First-principles data

Calculations on SnSi6C7 [R3m] (+2% biaxial strain in the (11-20) plane) with GFN1-xTB (tight binding) yield a hole conductivity effective mass (directional harmonic mean) of 1.235 m₀.
Calculations on WC-type MoN [P-6m2] with PW91+SOC yield an electronic DOS in a window of about ±0.2 eV centered on the Fermi energy of 0.564 states/eV per atom and an average Fermi velocity of 6.037 10⁵ m/s.